Simulation summary

r2SCAN meta-GGA run on Bi2NiLa (space group P4/nmm), face: (1 1 1) finished: area fraction of {111} facets in the Wulff shape = 9 %